| compound | space group | functional | result |
|---|---|---|---|
| Sr3Fe2O4Cl2 | I4/mmm, no. 139 | r2SCAN+U | zz component of the Cl electric-field-gradient tensor in its principal axis system -0.136 ×10²¹ V/m²; EFG asymmetry parameter η at the Cl site 0.00; magnitude of the Cl quadrupole coupling constant 0.269 MHz; highest ν_NQR(Cl) 0.135 MHz |
| YScPt | P-62m, no. 189 | r²SCAN | zz component of the Y electric-field-gradient tensor in its principal axis system 3.88 ×10²¹ V/m²; EFG asymmetry parameter η at the Y site 0.11; zz component of the Sc electric-field-gradient tensor in its principal axis system -1.53 ×10²¹ V/m²; EFG asymmetry parameter η at the Sc site 0.48; magnitude of the Sc quadrupole coupling constant 8.13 MHz; highest ν_NQR(Sc) 1.70 MHz |
| La8PtP3Te4 | R-3m, no. 166 | r2SCAN+rVV10 | zz component of the P electric-field-gradient tensor in its principal axis system -0.61 ×10²¹ V/m²; EFG asymmetry parameter η at the P site 0.72 |
| MgPtF6 | C2/m | r2SCAN+rVV10 | zz component of the Mg electric-field-gradient tensor in its principal axis system 1.01 ×10²¹ V/m²; EFG asymmetry parameter η at the Mg site 0.89; magnitude of the Mg quadrupole coupling constant 4.88 MHz; highest ν_NQR(Mg) 1.31 MHz |
| ThPuBr5 | P21/m | r2SCAN+rVV10 | zz component of the Th electric-field-gradient tensor in its principal axis system -15.9 ×10²¹ V/m²; EFG asymmetry parameter η at the Th site 0.88; magnitude of the Th quadrupole coupling constant 1196 MHz; highest ν_NQR(Th) 322 MHz |
| BaV(PO4)2 | P-1, no. 2 | r2SCAN+U | zz component of the Ba electric-field-gradient tensor in its principal axis system 7.38 ×10²¹ V/m²; EFG asymmetry parameter η at the Ba site 0.30; magnitude of the Ba quadrupole coupling constant 42.1 MHz; highest ν_NQR(Ba) 21.4 MHz; zz component of the V electric-field-gradient tensor in its principal axis system 6.68 ×10²¹ V/m²; EFG asymmetry parameter η at the V site 0.28 |
| Ca2Mg6Zn | C2/m | r²SCAN | zz component of the Ca electric-field-gradient tensor in its principal axis system -0.41 ×10²¹ V/m²; EFG asymmetry parameter η at the Ca site 0.97; magnitude of the Ca quadrupole coupling constant 0.402 MHz; highest ν_NQR(Ca) 0.077 MHz; zz component of the Zn electric-field-gradient tensor in its principal axis system -1.96 ×10²¹ V/m²; EFG asymmetry parameter η at the Zn site 0.62 |
| vacancy-ordered double perovskite Cs2SnCl6 | Fm-3m | r2SCAN+rVV10 | zz component of the Cs electric-field-gradient tensor in its principal axis system 0.00 ×10²¹ V/m²; zz component of the Sn electric-field-gradient tensor in its principal axis system 0.00 ×10²¹ V/m²; zz component of the Cl electric-field-gradient tensor in its principal axis system 16.3 ×10²¹ V/m²; EFG asymmetry parameter η at the Cl site 0.00; magnitude of the Cl quadrupole coupling constant 32.3 MHz; highest ν_NQR(Cl) 16.1 MHz |